compound	symmetry	case	method	remark	result
Hf₀.₅Zr₀.₅O₂:Ge (Pca2₁, Ge on 6.25% of cation sites)	-	zero stress, single Hf₁₅Zr₁₅Ge₂O₆₄ SQS, single domain, axis 1 ∥ long axis, axis 3 ∥ P (fluorite reference)	HSE06	not checked against measurements; uncertain, as one strain is very soft	piezoelectric charge coefficient (d33) -2.5 pm/V; piezoelectric charge coefficient (d31) -10.7 pm/V; piezoelectric charge coefficient (d32) -1.0 pm/V; piezoelectric charge coefficient (d15) -12.7 pm/V; piezoelectric charge coefficient (d24) 8.9 pm/V
gas-phase reaction GaH3 → GaH + H2	-	-	PBE0-D3(BJ)	-	absolute value of the TS imaginary frequency 1206 cm⁻¹; shortest Ga-H distance in the transition state (breaking bond) 1.543 Å; longest Ga-H distance in the transition state (breaking bond) 1.804 Å; forming H-H bond length in the transition state 1.469 Å
gas-phase ion-pair formation e⁻ + As(tBu)Cl2 → As(tBu)Cl⁺ + Cl⁻ + e⁻	-	-	CCSD(T)//ωB97X-D3(BJ)	not checked against measurements	thermochemical threshold at 0 K 7.70 eV
O vacancy in TaN(001)/m-HfO₂(001)/TaN(001)	-	1.9 Å from the outermost electrode layer at interface 2, site with 2 Hf + 1 Ta nearest neighbours, areal density 7.5×10¹³ cm⁻²	HSE06	one site in one model; includes another atom's leaving its site; not checked against measurements	E^f at E_F of the metal electrode, vs. O₂ molecules 4.32 eV; scavenging energy for moving this site's O to an interstitial site inside the electrode (negative = favourable) 2.26 eV; energy cost of moving oxygen from this site into an existing nitrogen vacancy in the electrode (negative when favourable) 1.85 eV; ΔE(O: this site → nearer interface), negative if favorable -1.35 eV
Cl-covered Ge(111)	-	reaction H(g) + Cl* → HCl(g) (abstraction by a radical) at a surface Ge atom, 1.25 nm² cell	transition-state theory on HSE06-D3(BJ)//r2SCAN+rVV10	r2SCAN+rVV10 missed its lab check on barriers	log₁₀ of the rate of crossing the barrier from the gas, per free site, in s⁻¹, at p = 1 Torr and T = 300 °C 5.1; log₁₀ of the rate of crossing the barrier from the gas, per free site, in s⁻¹, at p = 1 Torr and T = 400 °C 5.3; log₁₀ of the rate of crossing the barrier from the gas, per free site, in s⁻¹, at p = 1 Torr and T = 500 °C 5.5
gaseous GeCl2(NH2)2	-	name: diaminodichlorogermane	r2SCAN-D4//ωB97X-D3(BJ)	not checked against measurements	IE_v 9.82 eV; adiabatic IE 9.10 eV; adiabatic electron affinity 1.09 eV; vertical photodetachment energy of the anion 2.69 eV
Al cluster with 4 atoms on W(110)	-	not reacted with the substrate	r2SCAN+rVV10	this method missed its lab check	energy of the heaped or upright form less the flat-lying form 1.65 eV
amorphous In-Ga-Zn oxide (In:Ga:Zn = 5:1:6)	-	O atom (neighbours Zn at 2.02 Å (which has 4 O), In at 2.08 Å (5 O), In at 2.33 Å (4 O), In at 2.36 Å (6 O); 4.62 Å from the defect) at an O vacancy holding one H (charge 0; as H on metal; the missing O was bonded to 3 In and 1 Zn; nearest metals Zn at 1.9 Å, In at 2.5 Å, Zn at 2.6 Å, In at 2.6 Å and In at 2.8 Å)	LAK on r2SCAN geometries	a learned potential made the glass; the structure isn't a minimum in HSE06; it may ionize in a larger cell; this form is never the stable one in HSE06	s-projected atomic spin population (PAW sphere) 0.009 electrons; p-orbital spin population in the atom's PAW sphere 0.040 electrons
gas-phase dissociative electron attachment e⁻ + CF2CFCF2 → CF2=C=CF2⁻ + F	-	parent molecule: pentafluoroallyl radical	ωB97M-V//ωB97X-D3(BJ)	not checked against measurements	thermochemical threshold at 0 K 2.16 eV
amorphous InGaZnO4	-	O atom (bonded to 4 In; 3.06 Å from the defect) at interstitial H (charge +1; as a hydroxyl; nearest metals Ga at 2.3 Å, Zn at 2.5 Å, Zn at 2.5 Å, In at 2.6 Å and Zn at 2.7 Å)	LAK on r2SCAN geometries	such values missed their lab check; a learned potential made the glass	¹⁷O quadrupolar coupling constant C_Q 3.45 MHz
reactant complex of the gas-phase reaction HF + Si(NH2)3 → H + SiF(NH2)3	-	doublet; second reactant: a molecular model of a K centre, which is a threefold Si with an unpaired electron; surface modeled: silicon nitride	PW6B95-D3(BJ)//ωB97X-D3(BJ)	not checked against measurements	enthalpy minus the summed enthalpies of the isolated reactants, all at 298 K -44.1 kJ mol⁻¹
α-cristobalite SiO₂(101) with 4.9 Q³ silanols/nm²	-	surface O atom (bonded to H and Si, and to Hf of the adsorbate; level with the adsorbate-free surface's top heavy atom) beside the adsorbed product of the step Hf-O-H* + InMe3 → Hf-O-InMe2* + CH4 (earlier: HfCl4 binds at O-H and loses Cl as HCl, then H2O replaces the grafted group's Cl with OH, releasing HCl (three times)), adsorbed at an areal density of 0.61/nm²	HSE06 ΔSCF on r2SCAN+rVV10 geometries	its lab check passed, but had no case like this; the product may have lower forms	E_B(O 1s) (adsorbate-free surface E_vac = 0, calibrated to one experimental line) 539.49 eV; ΔBE(O 1s) vs. the substrate peak 1.54 eV
cubic iridium	Fm-3m, No. 225	free-standing wire, 0.43 nm across and running along [100],, periodic cell containing 4 atoms	r²SCAN	magnetic here, unlike the bulk, perhaps spuriously; another spin state competes; a lower magnetic state may have been missed	electronic density of states at the Fermi energy, N(E_F) 0.795 states/(eV atom)
S substituting for Al at the metastable form of the coincidence interface of Al-terminated θ-CuAl2(001) with N-terminated WC-type TaN(0001)	-	1 solute per 1.08 nm², 3:15 surface unit cell match, twist angle 15°, TaN strain 0.1% and -3.7%	PBEsol	not checked against measurements; an idealized interface, with no sites tried inside the TaN; the clean interface may be only metastable; a lower structure may exist	energy of the solute at its most stable segregation site minus that on a substitutional site in bulk CuAl₂ -1.04 eV
antiparallel bilayer of HfSe2 on ZrSe2 with its upper layer shifted 5/6 of the cell's long diagonal from AbC CbA stacking	-	sites lettered from the bottom, anions in capitals, strained to a common lattice, AbC AcB is at 1/3	r2SCAN+rVV10	not checked against measurements	energy referenced to the AbC AcB stacking order 42.60 meV per unit cell; d_int (distance between the layers' facing atomic planes) 3.481 Å; Δφ (electrostatic potential in vacuum, above minus below) 20.2 mV
interstitial hydrogen in amorphous indium gallium zinc oxide (In:Ga:Zn = 2:2:1)	-	averaged over sites	HSE06 (relaxed in HSE06) + transition-state theory with r2SCAN prefactors	a learned potential made the glass; not checked against measurements; only 11 of 32 sites gave a value; in r2SCAN it would probably ionise first at some sites; a larger cell would probably lower r2SCAN's barrier at most sites	base-10 logarithm of the transition-state-theory rate (per second) for metal-bound H to hydroxyl conversion over the lowest barrier, q = -1, 100 °C -1.7; base-10 logarithm of the transition-state-theory rate (per second) for metal-bound H to hydroxyl conversion over the lowest barrier, q = -1, 250 °C 2.6; base-10 logarithm of the transition-state-theory rate (per second) for metal-bound H to hydroxyl conversion over the lowest barrier, q = -1, 400 °C 5.0